| Formula | Space group | System | Functional | Remark | Result | experimental value |
|---|---|---|---|---|---|---|
| caesium oxide | Pnma, no. 62 | - | r²SCAN | - | ρ_calc 5.036 g/cm³; unit-cell edge length b 5.408 angstrom; cell length c 9.855 angstrom | Cs2O (hexagonal, R-3m): density = 4.65 g/cm³ (298 K) |
| SnSiC₂ | P3m1, no. 156 | P3m1 order with 12% unlike pairs | PBE+D3 | doubtful: it includes the strain energy of another functional's geometry | energy per atom referenced to the P3m1-ordered phase with 25% unlike pairs 6.374 meV atom⁻¹ | - |
| Ga₄InAs₅ | R3m, no. 160 | - | PBE | - | E_f -0.31 eV atom⁻¹ | - |
| Na₂CrFeF₆ | C2/m, no. 12 | - | PBE | - | E_f -2.30 eV atom⁻¹ | - |